We ran r2SCAN+SOC on neutral H_i in VW7 (P4/mmm) (32-atom supercell) and found that its density of states within about 0.4 eV of the Fermi level is 0.361 states/eV per atom.
When Hg_Ga (3-fold site) in Ga2AlN2P (P63mc) (25% Hg doping) is calculated with r²SCAN, the density of states within about 0.4 eV of the Fermi level is 0.169 states/eV per atom.
When SrLa4Mg (P4/mmm) is calculated with GGA-PBEsol, the density of states within about 0.4 eV of the Fermi level is 1.306 states/eV per atom.
We ran r²SCAN on BaSr3Au2O (Immm) and found that its density of states within about 0.4 eV of the Fermi level is 0.556 states/eV per atom.
When neutral V_La in La2Rh4CuSn3 (P-4m2) (30-atom supercell) is calculated with HSE, the density of states within about 0.4 eV of the Fermi level is 0.425 states/eV per atom.
When PtPd6Cu (P4/mmm) is calculated with r2SCAN+SOC, the density of states within about 0.4 eV of the Fermi level is 1.354 states/eV per atom.
We ran mBEEF on Mo_Fe in full-Heusler FeCo2Ge (site fraction 1/8) and found that its density of states within about 0.4 eV of the Fermi level is 0.282 states/eV per atom, its spin polarisation near the Fermi level is 9.30 %, its net spin moment of the cell is 46 μB and its largest spin moment on one atom is 3.099 μB.
We ran r2SCAN+SOC on V substituting for Ti in Zr2TiSi2 (P4/mbm) (1 in 6) and found that its density of states within about 0.4 eV of the Fermi level is 0.779 states/eV per atom.
We ran r2SCAN+rVV10 on Nb3MoCo8 (P3m1) and found that its density of states within about 0.4 eV of the Fermi level is 1.105 states/eV per atom, its spin polarisation near the Fermi level is -26.88 % and its largest spin moment on one atom is 1.825 μB.
When Cr2Co3Ni3 (Pmmm) is calculated with GGA-PBEsol (remark: doubtful), the density of states within about 0.4 eV of the Fermi level is 1.172 states/eV per atom, the spin polarisation near the Fermi level is 64.56 % and the largest spin moment on one atom is 1.780 μB.
We ran HSEsol on Sc substituting for La in LaCuO3 (R-3c) (1 in 8) and found that its density of states within about 0.4 eV of the Fermi level is 0.187 states/eV per atom.
We ran HSE on Mo2Ru3Co3 (P-6m2) and found that its density of states within about 0.4 eV of the Fermi level is 0.477 states/eV per atom.
We ran LAK on Mg7Zn (P3m1) and found that its density of states within about 0.4 eV of the Fermi level is 0.306 states/eV per atom.
We ran GGA-PBEsol on Sn substituting for Al (next to 8 Al, 2 Cu and 2 Ti) in TiAgCuAl9 (P4mm) (1 in 36) and found that its density of states within about 0.4 eV of the Fermi level is 0.379 states/eV per atom.
When CaRh2P2 (I4/mmm) is calculated with WC, the density of states within about 0.4 eV of the Fermi level is 0.527 states/eV per atom.
We ran rVV10 on V2S (P4/nmm) and found that its density of states within about 0.4 eV of the Fermi level is 0.797 states/eV per atom.